First-principles data

r²SCAN run on LaScS3 (space group Pnma) finished: ∂Eg/∂p = -14.4 meV/GPa, calculated volume deformation potential of the band gap aV = 1.09 eV, calculated logarithmic volume derivative of the minimum direct bandgap = 1.09 eV, bulk modulus −V(∂P/∂V) = 75.8 GPa
r²SCAN run on CdCuAg2Cl6 (space group P1) finished: shortest Cu–Cl bond length = 2.30 Å, shortest Cd–Cl bond length = 2.51 Å, shortest Ag–Cl bond length = 2.57 Å
r²SCAN run on La7Ru2Ag2 (space group Cmmm) finished: unscreened intraband plasma energy = 2.61 eV, unscreened plasma energy (minimum over polarisation directions) = 2.47 eV, lowest plasmon energy ħω_pl = 10.39 eV, absorptance averaged over the solar spectrum in the opaque limit = 43 %, daylight transmittance of a 10 nm film = 26 %, width of the energy range where the principal components of Re ε differ in sign = 0.00 eV
r²SCAN run on KHSiO3 (space group Cmce) finished: O 2p PDOS per atom integrated over occupied states = 5.2, occupied O 2p band center relative to the valence band maximum = -2.33 eV
r²SCAN run on IrRhLaGe2 (space group P4/nmm) finished: (ρλ)_max (worst transport axis) = 35.4 ×10⁻¹⁶ Ω m²
r²SCAN+U run on Cr2Ba2RbF11 (space group I4/mmm) finished: in-plane electron effective mass m*ab = 7.8 m_0, effective mass of electrons along the crystallographic c axis = 3.1 m_0
r²SCAN run on MnN2H4SO4 (space group Pccn) finished: EFG Vzz (Mn) = -4.12 ×10²¹ V/m², asymmetry parameter of the electric field gradient at Mn = 0.22, Mn quadrupolar coupling constant CQ (absolute value) = 32.9 MHz, Mn NQR frequency ν_NQR (highest line) = 9.77 MHz, EFG Vzz (N) = -9.33 ×10²¹ V/m², asymmetry parameter of the electric field gradient at N = 0.99
r²SCAN run on BaSeO3 (space group P21/c) finished: E_above_hull = 40 meV atom⁻¹, cohesive energy (E_coh) = 4.64 eV/atom, mass per unit volume = 4.79 g/cm³
r²SCAN shifted to the HSE06 gap run on MoGdO4Br (space group P-1) finished: refractive index for 589 nm light polarised at an angle of 5° to the b-axis = 1.99, RI at 589 nm (vibration direction 12° from a) = 2.11, refractive index at 589 nm for light polarized nearly perpendicular to the ab plane = 2.15
r²SCAN+rVV10 run on AgSr2Cl6 (space group P21/c) finished: E_VBM − E_VBM(opposite spin) = 0.17 eV, opposite-spin CBM relative to the overall CBM = 4.48 eV
r²SCAN run on Cu2Au8Al3 (space group Cmmm) finished: interband ε2 at 3 eV = 5.9, interband ε2 at 5 eV = 4.2
r²SCAN+rVV10 run on Gd(NO3)3·6H2O (space group P-1) finished: me* (2° from [100]) = 8.1 m_0, electron effective mass along a direction 21° from [1−10] = 45 m_0